Calculated properties

| crystal | symmetry | theory | remark | ΔH$_{f}$ [eV atom⁻¹] |
|---|---|---|---|---|
| ordered Ga$_{0.25}$Al$_{0.75}$Te | I$\bar{4}$2m, tetragonal | PW91 | doubtful: it includes the strain energy of another functional's geometry | -0.12 |
| BaMn$_{3}$Ni$_{6}$P$_{5}$ | P6$_{3}$/mmc, hexagonal | GGA-PBE | - | -0.59 |